Task: estimate the RPBE ΔSCF on r2SCAN+rVV10 geometries result for a surface W atom (bonded to 10 W, and to 2 C of the adsorbate; 0.2 Å above the adsorbate-free surface's top heavy atom; one of 2 alike) beside intact adsorbed Mo(CO)6 on bare W(110) (coverage 0.88 per nm²) (remark: its lab check passed, but had no case like this; at best metastable, as a reacted form is lower).
Answer: BE(W 4f7/2) relative to the Fermi edge with single-line experimental calibration 31.51 eV and ΔBE(W 4f7/2) vs. the substrate peak 0.12 eV